r²SCAN+rVV10 gives isolated W atom on free-standing monolayer octahedral (1T) PtSe₂ with one Pt site vacant (where it lands from above) (remark: this method missed its lab check; the atom pulls one of the sheet's from its place) a signed height from the midplane of the layer, positive above of 0.14 Å.
rev-vdW-DF2 gives 1H-TaS₂ monolayer, free-standing, with one top-side S point vacancy and one Bi atom (at the transition state for passing through) a signed height from the midplane of the layer, positive above of -0.87 Å, a QTAIM charge of Bi of 0.02 e, a Hirshfeld spin moment of Bi of 0.00 μB, a spin moment of the whole cell (N↑ − N↓) of 0 μB, a shortest bismuth–sulfur distance of 2.49 Å and a shortest bismuth–tantalum distance of 2.73 Å.
r²SCAN+rVV10 gives single Pb atom on freestanding monolayer h-BN with one N vacancy (at the transition state for passing through) a signed height from the midplane of the layer, positive above of 0.26 Å, a QTAIM charge of Pb of 0.47 e, a Hirshfeld spin moment of Pb of 0.22 μB, a spin moment of the whole cell (N↑ − N↓) of 1 μB, a shortest lead–boron distance of 2.10 Å and a shortest lead–nitrogen distance of 2.12 Å.
r²SCAN+rVV10 gives one Na atom on substrate-free monolayer 1H-WSe₂ with one vacant W site (where it lands from below) (remark: this method missed its lab check) a signed height from the midplane of the layer, positive above of -3.57 Å.
r²SCAN+rVV10 predicts that one Li atom on substrate-free monolayer 1H-WSe₂ with one vacant W site (where it lands from above) (remark: this method missed its lab check) has a signed height from the midplane of the layer, positive above of 2.74 Å.
r²SCAN+rVV10 gives one Mo atom on free-standing monolayer 1H-MoS2 with a vacancy of one Mo and three of its S neighbours (cut from the upper face) (at the transition state for passing through) (remark: a lower path may be missing) a signed height from the midplane of the layer, positive above of 0.42 Å, a QTAIM charge of Mo of 0.87 e, a Hirshfeld spin moment of Mo of 0.00 μB, a spin moment of the whole cell (N↑ − N↓) of 0 μB, a shortest molybdenum–sulfur distance of 2.33 Å and a minimum Mo-Mo distance of 2.52 Å.
r²SCAN+rVV10 predicts that 1H-MoS₂ monolayer, free-standing, with one top-side S point vacancy and one K atom (where it lands from below) (remark: this method missed its lab check) has a signed height from the midplane of the layer, positive above of -4.01 Å.
rev-vdW-DF2 predicts that one Hf atom on free-standing monolayer 1H-TaS2 with one S vacancy in the upper face (where it lands from below) (remark: the same calculation in r2SCAN+rVV10 missed its lab check) has a signed height from the midplane of the layer, positive above of -2.47 Å.
r²SCAN+rVV10 predicts that K adatom on a free-standing 1T-PtS₂ monolayer containing a single top-layer S vacancy (where it lands from above) (remark: this method missed its lab check) has a signed height from the midplane of the layer, positive above of 2.82 Å.
rev-vdW-DF2 predicts that single Cr atom on free-standing monolayer 1H-TaS₂ with one S of the top layer substituted by O (at the transition state for passing through) has a signed height from the midplane of the layer, positive above of -0.75 Å, a QTAIM charge of Cr of 0.92 e, a Hirshfeld spin moment of Cr of 1.39 μB, a spin moment of the whole cell (N↑ − N↓) of 1.4 μB, a shortest chromium–oxygen distance of 2.01 Å and a shortest chromium–sulfur distance of 2.18 Å.
r²SCAN+rVV10 gives single Rh atom on free-standing monolayer 1H-WS₂ with one S of the top layer substituted by O (where it lands from below) (remark: this method missed its lab check) a signed height from the midplane of the layer, positive above of -2.76 Å.
r²SCAN+rVV10 predicts that isolated Ca atom on substrate-free single-layer h-BN with a 21.8° misorientation tilt boundary of pentagons and heptagons having homonuclear B-B bonds (at the transition state for passing through) has a signed height from the midplane of the layer, positive above of 0.12 Å, a QTAIM charge of Ca of 1.43 e, a Hirshfeld spin moment of Ca of 0.12 μB, a spin moment of the whole cell (N↑ − N↓) of 0 μB, a shortest calcium–nitrogen distance of 2.07 Å and a shortest calcium–boron distance of 2.26 Å.